First-principles data

formula & space group & functional & result & expt. \\
\hline
SrTh2SnBiSb & P3m1 & r2SCAN+rVV10 & G 32 GPa; elastic modulus 82 GPa & - \\
Sr3In2O5Cl2 & Cmc2_1 & r2SCAN+rVV10 & bulk modulus 85 GPa & - \\
molybdic oxide & P6_3/m & G0W0 with spin-orbit coupling & theoretical VBM–CBM gap 5.04 eV & MoO3 (orthorhombic layer structure, Pbnm, Pnma): band gap = 3.05 eV (298 K) \\
Zr6AgAu2(133) surface & Fmmm & DFT-r2SCAN & surface energy per unit area 1.59 J m⁻² & - \\
InAs3O6 & P2_1 & DFT-HSE06 & magnetic moment per atom 0.00 Bohr magnetons per atom & - \\
K8Na2In2OS7 & P1 & r2SCAN+rVV10 & bulk modulus 24 GPa & - \\
Ti2CN & R-3m & DFT-r2SCAN & density ρ 5.16 g cm⁻³; decomposition energy (negative if stable) 8 meV atom⁻¹; cohesive energy Ec 6.93 eV atom⁻¹; density of states at the Fermi level 0.33 per eV per atom & - \\
diplatinum silicide(112) surface & I4/mmm & r2SCAN+rVV10 & electron work function 5.31 eV & Pt2Si (I4/mmm): work function = 5.6 eV (approximate mid-value of reported values) \\